Computed values

| formula | space group | system | theory | remark | result | experiment |
|---|---|---|---|---|---|---|
| WTiMo2S8 | Pmm2 | - | rVV10 | - | density of states N(E) averaged over approximately E_F ± 0.4 eV 0.330 states/eV per atom | - |
| Cu2NiCo5 | Pmm2 | Co-site Mn (Mn_Co) (next to 8 Co and 4 Cu), 1 out of 20 | GGA-PBEsol | - | density of states N(E) averaged over approximately E_F ± 0.4 eV 1.116 states/eV per atom; spin polarization near the Fermi level -58.10 %; total spin moment m_s of the cell 35.44 Bohr magnetons; largest on-site spin moment 2.760 Bohr magnetons | - |
| Zn2Rh2Ba | I4/mmm | Ba-site La (La_Ba), 1 out of 5 | optB88-vdW | - | density of states N(E) averaged over approximately E_F ± 0.4 eV 0.437 states/eV per atom | - |
| CrTa2B6 | P6/mmm | B-site C (C_B) (site 1 of 2), 1 out of 24 | BEEF-vdW | - | density of states N(E) averaged over approximately E_F ± 0.4 eV 0.375 states/eV per atom; spin polarization near the Fermi level 20.67 %; total spin moment m_s of the cell 8.69 Bohr magnetons; largest on-site spin moment 2.172 Bohr magnetons | - |
| Mo3W2Nb4 | P-3m1 | Nb-site Zr (Zr_Nb) (14-fold site), 1 out of 16 | v2-sregTM | doubtful: the average over energy may be far from the value at the Fermi level itself, and can even change the other way | density of states N(E) averaged over approximately E_F ± 0.4 eV 0.635 states/eV per atom | - |
| RuAsO4 | I41md | S substituting for O (next to 2 As and 1 Ru), 1 in 16 | r²SCAN | - | density of states N(E) averaged over approximately E_F ± 0.4 eV 0.366 states/eV per atom | - |
| NiPtGe | P4/nmm | neutral Ni-on-Ge antisite defect (Ni_Ge), 24-site supercell | HSE | - | density of states N(E) averaged over approximately E_F ± 0.4 eV 0.190 states/eV per atom; spin polarization near the Fermi level -12.67 %; total spin moment m_s of the cell 2.206 Bohr magnetons; largest on-site spin moment 1.385 Bohr magnetons | - |
| L12 GaFe3 | Pm-3m | - | r²SCAN | - | density of states N(E) averaged over approximately E_F ± 0.4 eV 0.452 states/eV per atom; spin polarization near the Fermi level -45.62 %; largest on-site spin moment 2.594 Bohr magnetons | GaFe3 (Fm-3m): ordered moment = 1.5 μB (for Fe, 298 K, site A) |